According to HSE06 hybrid DFT, BaGa2Pt2Sr (P-3m1) (remark: doubtful: it includes the strain energy of another functional's geometry) has an enthalpy of formation of -0.84 eV/atom. At the DFT-LDA level, CoF6Pt (P-31c) (remark: doubtful: it includes the strain energy of another functional's geometry) shows an enthalpy of formation of -1.64 eV/atom.